According to MACE-MPA-0 (machine-learned potential), the (11-20) surface plane of Ti6NO2 (P-31m) (5.1-Å-thick slab) has a surface energy of 2.18 J/m².

At the DFT-PBEsol level, the (110) surface plane of Co2PtNi2Al5 (P4/mmm) (6.0-Å-thick slab) shows a surface energy of 2.01 J/m².

According to DFT (LDA), the (100) surface of SrAc2S2H4 (I4/mmm) (8.3 Å film) (remark: doubtful: it includes the strain energy of another functional's geometry) has a surface energy of 0.97 J/m².

According to vdW-DF-cx, the (110) surface plane of Ti2Rh (I4/mmm) (6.4-Å-thick slab) (remark: doubtful: it includes the strain energy of another functional's geometry) has a surface energy of 2.61 J/m².

According to HISS, the (010) surface of NbPtSi (Pnma) (9.5 Å film) (remark: doubtful: it includes the strain energy of another functional's geometry) has a surface energy of 2.65 J/m².

At the DFT-HSE06 level, the (010) surface plane of SrO3 (Aea2) (12.9-Å-thick slab) shows a surface energy of 0.51 J/m².

According to MACE-MPA-0 (machine-learned potential), the (100) surface plane of Ir4Pt5 (I4/mmm) (8.2-Å-thick slab) has a surface energy of 2.17 J/m².

At the DFT-PBEsol level, the (001) surface plane of SrOsO3 (C2/m) (12.3-Å-thick slab) shows a surface energy of 0.95 J/m².